DFT results

| formula | symmetry | case | method | absolute Seebeck coefficient S(T = 300 K) at doping level N = 1e+18 cm⁻³ [μV/K] | absolute Seebeck coefficient S(T = 300 K) at doping level N = 1e+19 cm⁻³ [μV/K] | absolute Seebeck coefficient S(T = 300 K) at doping level N = 1e+20 cm⁻³ [μV/K] |
|---|---|---|---|---|---|---|
| HoPtBi | F-43m | n-type carriers | HSE06 | 19 | -89 | -47 |